Simulation summary

formula; symmetry; case; functional; r2SCAN-BTE phonon thermal conductivity at 300 K, maximised over all directions [W/mK]; mean κ_lat at 300 K with no phonon–isotope scattering (r2SCAN phonon BTE) [W/mK]; four-phonon scattering fraction for heat-carrying modes at 300 K from the Boltzmann transport equation with r2SCAN [%]; phonon mean free path at which the normalized cumulative κL reaches 0.5 (BTE with r2SCAN, T = 300 K) [nm]; r2SCAN phonon thermal conductivity in the a direction at 300 K from Boltzmann transport theory [W/mK]; b-axis κl at T = 300 K obtained by solving the BTE with the r²SCAN functional [W/mK]
Ru2HfSi; Fm-3m; temperature: 300; r2SCAN; 16.18; 18.13; 4.0; 28.5; 16.18; 16.18
W3Te4Se2; C2/c; temperature: 300; r2SCAN+rVV10; 26.68; 18.96; 3.0; 138.8; 26.68; 26.64